First-principles data

Crystal  Case  Method  Remark  Binding energy of the W 4f7/2 photoemission line (zero at the Fermi level, calibrated using one measured line) [eV]  W 4f7/2 BE shift from the substrate signal [eV]
bare W(110) surface  surface W atom (bonded to 10 W, and to Mg of the adsorbate; 0.1 Å below the adsorbate-free surface's top heavy atom; one of 2 alike) beside intact adsorbed MgCp2, adsorbate coverage of 0.88 per nm²  PBEsol ΔSCF on r²SCAN+rVV10 geometries  its lab check passed, but had no case like this; partly dissociated, with a bond stretched by over 18%  30.92  -0.47